compound & case & functional & remark & site spin magnetisation (Voronoi-cell integration) [electrons] \\
\hline
diamond cubic Si & Sn_Si-C_i, charge +1, spin 1/2, about Cs symmetry, nucleus: Si with 1 C at 1.82 Å and 3 Si at 2.34 to 2.40 Å, 1.82 Å from the atom with the most spin & r2SCAN on HSE06 geometries & sensitive to the k-mesh & 0.012 \\